Calculated properties

WC run on ordered Hf₀.₅Zr₀.₅O₂ in Cmmm, #65 finished: theoretical E_g (direct) = 3.636 eV
PBEsol run on La₆In₂C in Fm-3m, #225, at 1.5 GPa finished: cell volume per atom = 27.7 A^3/atom